Simulation summary

Task: estimate the GGA-PBE result for TaMo2VC4 in R3m (-4.5% (10-10) biaxial strain).
Answer: volume 9.8 Å³ per atom

Task: estimate the GGA-PBE result for Ti2LaKO6 in Amm2.
Answer: mean electron mass 1.01 electron masses

Q: What does GFN1-xTB (tight binding) give for ordered Si3.5Ge0.5C3 in R3m (under an applied pressure of 1 GPa)?
A: The density of states within about 0.4 eV of the Fermi level is 0.207 states/eV per atom.

Task: estimate the PBE0@PBE result for ordered AlSe0.75S0.25 in P3m1.
Answer: computed band gap 2.54 eV

Q: What does DFT-LDA give for ordered Hf0.75Zr0.25O2 in C2/m (-3% (001) biaxial strain) (remark: doubtful)?
A: The mean electron mass is 0.69 electron masses.

Task: estimate the PET-OMat-S (machine-learned potential) result for Ga2B2N3As in Pmm2.
Answer: energy of formation -0.25 eV per atom

Task: estimate the GGA-PBEsol result for ordered Cd0.75Zn0.25Te in Cm (-3% (001) biaxial strain).
Answer: computed band gap 0.68 eV

Task: estimate the HSE06+D3(BJ) result for In5AlP6 in P3m1.
Answer: computed band gap 1.52 eV

Task: estimate the MACE-MPA-0+D3(BJ) (machine-learned potential) result for Zr2LaNaO6 in I-42m.
Answer: energy of formation -3.34 eV per atom

Task: estimate the revPBE result for strontium pyrotantalate (Sr2Ta2O7) in Fd-3m (at the lattice parameters of Ca2Ta2O7).
Answer: mean electron mass 0.71 electron masses

Q: What does r2SCAN meta-GGA give for Heusler Ga2RhLi?
A: The bulk modulus is 123 GPa.

Task: estimate the DFT-LDA result for La2ScAlO6 in C2/m.
Answer: computed smallest direct gap 4.052 eV

Task: estimate the revPBE+D3(BJ) result for HgSrPBr in Pmm2 (-2% axial strain in the [010] direction).
Answer: energy relative to the unstrained cell 1.446 meV/atom and uniaxial stress, positive in tension -0.781 GPa

Q: What does PBE+D4 give for Bi7AsSe4 in P3m1 (+4.5% shear strain between [1-100] and [0001])?
A: The computed band gap is 0.00 eV.

Q: What does rev-vdW-DF2 give for ordered PbS0.125Se0.875 in Amm2 (+2% axial strain in the [100] direction)?
A: The volume is 29.5 Å³ per atom.

Q: What does DFT-LDA give for HfMoO5 in I4mm (remark: doubtful: it includes the strain energy of another functional's geometry)?
A: The energy of formation is -2.72 eV per atom.

Task: estimate the GGA-PBEsol result for CsCl-type ZnY (-2% (111) biaxial strain).
Answer: density of states within about 0.2 eV of the Fermi level 1.143 states/eV per atom, mean Fermi velocity 2.849 10⁵ m/s, energy relative to the unstrained cell 8.063 meV/atom and mean in-plane stress, positive in tension -2.933 GPa

Q: What does optB88-vdW give for NiPd in Pm-3m?
A: The density of states within about 0.2 eV of the Fermi level is 1.625 states/eV per atom, the mean Fermi velocity is 3.087 10⁵ m/s and the largest spin moment on one atom is 0.002 μB.

Q: What does PW91 give for MoWS3Te in P3m1 (+3% (0001) biaxial strain)?
A: The computed band gap is 0.00 eV.

Q: What does GW (G₀W₀@PBE) give for cubic strontium titanate in Pm-3m (+4.5% (001) biaxial strain)?
A: The computed band gap is 3.00 eV.
In experiments on unstrained SrTiO3 (Pm-3m), the band gap is 3.2 eV (bulk).

Task: estimate the GGA-PBE result for Pt3Co3Fe2 in P-4m2 (+1.2% axial strain in the [001] direction).
Answer: density of states within about 0.2 eV of the Fermi level 0.827 states/eV per atom, spin polarisation near the Fermi level -57.76 %, largest spin moment on one atom 2.992 μB, energy relative to the unstrained cell 0.919 meV/atom and uniaxial stress, positive in tension 1.890 GPa

Task: estimate the GGA-PBEsol result for SnGeSi2O8 in Pmmm.
Answer: energy of formation -2.15 eV per atom

Task: estimate the GGA-PBEsol result for orthorhombic platinum silicide in Pnma (+1.5% uniaxial deformation along [100], cell otherwise fixed).
Answer: density of states within about 0.2 eV of the Fermi level 0.239 states/eV per atom, energy relative to the unstrained cell 3.051 meV/atom and uniaxial stress, positive in tension 4.227 GPa

Task: estimate the r2SCAN meta-GGA result for manganese (Mn) in I4/mmm.
Answer: density of states within about 0.4 eV of the Fermi level 1.041 states/eV per atom and largest spin moment on one atom 2.699 μB
Experimentally, Mn (γ) has an ordered moment of 2.4 μB (for Mn, antiferromagnetic).

Task: estimate the rev-vdW-DF2 result for SnCdCuO3 in P4mm.
Answer: volume 13.5 Å³ per atom

Q: What does GGA-PBE give for ordered Sn0.75Si0.25S2 in Pmmm?
A: The density is 3.881 g/cm³, the mean distance to the nearest neighbour is 2.471 Å, the lattice constant a is 3.680 Å, the lattice constant b is 8.582 Å, the lattice constant c is 8.681 Å and the mean distance from the S site to its first shell of neighbours is 2.577 Å.

Q: What does PET-OMat-S (machine-learned potential) give for MgBi2TiS6 in R3?
A: The energy of formation is -0.80 eV per atom.

Q: What does GGA-PBE give for ordered Al0.5Ga0.5Sb in P-4m2?
A: The density is 4.688 g/cm³, the mean distance to the nearest neighbour is 2.695 Å, the lattice constant a is 4.404 Å, the lattice constant c is 6.215 Å and the mean distance from the Sb site to its 4 nearest neighbours is 2.695 Å.

Q: What does PBE+U give for Y2EuO4 in Fd-3m?
A: The largest spin moment on one atom is 6.710 μB.

Task: estimate the PET-OMat-S (machine-learned potential) result for Ag3ClBr2 in P-6m2.
Answer: volume 24.3 Å³ per atom

Task: estimate the PBE+D3(BJ) result for GaAuCl4 in C2/m (under an applied pressure of 3 GPa) (remark: doubtful).
Answer: mean distance to the nearest neighbour 2.245 Å

Q: What does DFT-LDA give for ordered Si0.5Ge0.25Sn0.25 in P-4m2 (biaxially strained by +1.5% in the (001) plane, cell otherwise fixed)?
A: The energy relative to the unstrained cell is 5.287 meV/atom and the mean in-plane stress, positive in tension is 2.328 GPa.